DFT results

vdW-DF3-opt2 predicts that triclinic Cd4SiGe3P4As4 (space group P1) (remark: doubtful: it includes the strain energy of another functional's geometry) has an energy of mixing ΔE_mix (reference states: CdSiPAs and CdGePAs, both in space group Cc) of 0.834 meV atom⁻¹. SevenNet-l3i5 (machine-learned potential) predicts that triclinic Cd2SiGeP2As2 (space group P1) has an energy of mixing ΔE_mix (reference states: CdSiPAs and CdGePAs, both in space group Cc) of -4.185 meV atom⁻¹.